First-principles data

Q: What does PBEsol on r²SCAN geometries give for the model's 4 Pt atoms bonded to nine Pt in the electrode in a stack of monoclinic HfO2(010) between Pt(111) electrodes (remark: atoms' shifts narrowly missed their lab check; one small model of the interface)?
A: The mean initial-state Pt 4f binding energy shift relative to the electrode-interior average is -0.45 eV, the minimum initial-state ΔE<sub>B</sub>(Pt 4f) relative to the mean E<sub>B</sub> inside the electrode is -0.64 eV and the maximum initial-state Pt 4f core-level shift relative to the mean line inside the electrode is -0.28 eV.